According to vdW-DF-C09, In substituting for Zn in orthorhombic ZnSiN2 (Pna21) (1 in 8) (remark: doubtful: it includes the strain energy of another functional's geometry) has a substitution energy of 3.09 eV.
At the WC level, Se substituting for O (site 1 of 3) in MnZn2O3 (Cc) (1 in 18) (remark: doubtful: it includes the strain energy of another functional's geometry) shows a substitution energy of 2.79 eV.